DFT results

Formula & System & Theory & Remark & Result \\
\hline
W(110) surface covered by half a monolayer of oxygen on triply coordinated sites in a (2×1) pattern & reaction aniline → C6H6N* + H* (by C-H scission, on the surface's metal atoms), 1.13 nm² supercell, gas pressure 10 Pa & transition-state theory on r²SCAN+rVV10 & this method missed its lab check on sticking probabilities & Arrhenius activation energy E$_{a}$ with the adsorbed state as initial state, T = 250 °C 0.91 eV; base-10 logarithm of the Arrhenius A factor for reaction from the adsorbed precursor state in s⁻¹ at 250 °C 12.6; log10 of the forward rate constant from the adsorbed state (s⁻¹) at 250 °C 3.8; lg(k$_{rev}$/s⁻¹), T = 250 °C 8.5; decadic logarithm of the reaction probability per incident molecule at 250 °C -2.4 \\
Cu (111), bare & reaction [C5HF6O2]* + Ru(tmm)(CO)3 → [C5HF6O2]Ru(tmm)(CO)2* + CO (Ru(tmm)(CO)3 = tricarbonyl(trimethylenemethane)ruthenium) at a full inhibitor layer of hexafluoroacetylacetone (enol) (bound by Hhfac → C5HO2F6* + ½ H2; 2.7 per nm²), 1.48 nm² supercell, gas pressure 10 Pa & transition-state theory on optB88-vdW//r²SCAN+rVV10 & not checked against measurements; an unconfirmed saddle; with estimated vibrations & Arrhenius activation energy E$_{a}$ with the adsorbed state as initial state, T = 250 °C 2.19 eV; log10 of the forward rate constant from the adsorbed state (s⁻¹) at 250 °C -8.1; lg(k$_{rev}$/s⁻¹), T = 250 °C 8.3; decadic logarithm of the reaction probability per incident molecule at 250 °C -21.7 \\
a-SiO$_{2}$ slab with 4.1 surface OH per nm² & reaction O-H* + TiI4 → O-TiI3* + HI, 1.45 nm² supercell, gas pressure 10 Pa & transition-state theory on rev-vdW-DF2//r²SCAN+rVV10 & this method missed its lab check on sticking probabilities; a lower path may exist; one patch of a glass that a learned potential made; the slab has a lower form & Arrhenius activation energy E$_{a}$ with the adsorbed state as initial state, T = 250 °C 0.20 eV; log10 of the forward rate constant from the adsorbed state (s⁻¹) at 250 °C 10.4; lg(k$_{rev}$/s⁻¹), T = 250 °C 6.9; decadic logarithm of the reaction probability per incident molecule at 250 °C -3.2 \\
amorphous Si$_{3}$N$_{4}$ with surface densities of 4.3 NH$_{2}$ and 4.3 NH per nm² & reaction Si(OH)(OtBu)3 → C12H27O4Si* + H* (by O-H scission, opening one of the surface's Si-N bonds; Si(OH)(OtBu)3 = tris(tert-butoxy)(hydroxy)silane), 1.16 nm² supercell, gas pressure 10 Pa & transition-state theory on rev-vdW-DF2//r²SCAN+rVV10 & this method missed its lab check on sticking probabilities; a lower path may exist; crowded by its periodic images; its edge-sharing tetrahedra may be unusually reactive; one patch of a glass that a learned potential made; the slab has a lower form & Arrhenius activation energy E$_{a}$ with the adsorbed state as initial state, T = 250 °C 0.83 eV; log10 of the forward rate constant from the adsorbed state (s⁻¹) at 250 °C 4.6; lg(k$_{rev}$/s⁻¹), T = 250 °C 2.3; log10 of the forward rate per site in s⁻¹ at 250 °C, ignoring the reverse reaction 0.9 \\
clean TiN(100) & reaction [C4H9O3P]H* + MoOCl4 → [C4H9O3P]MoOCl3* + HCl at a full inhibitor layer of butylphosphonic acid (bound by BuPO3H2 → PC4H10O3* + ½ H2; 5.6 per nm²), less one molecule per cell,, 1.78 nm² supercell, gas pressure 10 Pa & transition-state theory on optB88-vdW//r²SCAN+rVV10 & not checked against measurements; each molecule is taken to wait as the bound ion; the adsorbed precursor is ionized, so this holds only at about one per cell; with estimated vibrations & Arrhenius activation energy E$_{a}$ with the adsorbed state as initial state, T = 400 °C 1.59 eV; log10 of the forward rate constant from the adsorbed state (s⁻¹) at 400 °C -1.0 \\
Ru (0001), bare & reaction AlEt3 → AlEt2* + Et* (AlEt3 = triethylaluminium) at a full inhibitor layer of (dimethylamino)trimethylsilane (bound by SiMe3(NMe2) → SiC5H14N* + ½ H2; 1.9 per nm²), 1.57 nm² supercell, gas pressure 10 Pa & transition-state theory on rev-vdW-DF2//r²SCAN+rVV10 & not checked against measurements; from a constrained structure, not a true saddle; the inhibitors move aside, over an unknown barrier; the top may be a constrained point on the way into the layer; with estimated vibrations & Arrhenius activation energy E$_{a}$ with the adsorbed state as initial state, T = 250 °C 1.08 eV; log10 of the forward rate constant from the adsorbed state (s⁻¹) at 250 °C 4.0; lg(k$_{rev}$/s⁻¹), T = 250 °C 0.6; log10 of the forward rate per site in s⁻¹ at 250 °C, ignoring the reverse reaction -4.2 \\
amorphous Al2O3 with 7.2 OH per nm² & reaction [C2H5O]* + Mo(cht)(CO)3 → [C2H5O]Mo(cht)(CO)2* + CO (Mo(cht)(CO)3 = tricarbonyl(cycloheptatriene)molybdenum) at a full inhibitor layer of ethanol (bound by EtOH + OH* → C2H5O* + H2O; 5.4 per nm²), 1.11 nm² cell, gas at 10 Pa & transition-state theory on r²SCAN+rVV10 & not checked against measurements; a spectator ligand has slipped on or left its metal; an unconfirmed saddle; one patch of a glass that a learned potential made; the slab has a lower form; with estimated vibrations & Arrhenius activation energy E$_{a}$ with the adsorbed state as initial state, T = 250 °C 2.43 eV; base-10 logarithm of the Arrhenius A factor for reaction from the adsorbed precursor state in s⁻¹ at 250 °C 11.8; log10 of the forward rate constant from the adsorbed state (s⁻¹) at 250 °C -11.6; lg(k$_{rev}$/s⁻¹), T = 250 °C 7.5; decadic logarithm of the reaction probability per incident molecule at 250 °C -24.1 \\